Simulation summary

[r2SCAN meta-GGA] (V_O + F) near the interface of polar-oriented GaN with overlying SiO2, SiO2/GaN interface #1 (Ga-polar, (0001)), 1.2 Å on the amorphous SiO2 side (remark: one site in one model; not checked against measurements): binding energy of F relative to an interstitial F 4.2 Å into the amorphous SiO2, EF at the valence-band maximum of GaN (positive = bound) = 2.96 eV, energy gained by binding F, relative to interstitial F 4.2 Å into a-SiO2, for EF at the centre of the GaN gap = 2.96 eV, Eb,F (positive if bound) w.r.t. interstitial F 4.2 Å into amorphous SiO2 at EF = EC(GaN) = 1.57 eV